Simulation summary

We ran DFT-r2SCAN on Li3Na2O4Ru [C2] and found that its volume per atom is 12 Å³ per atom.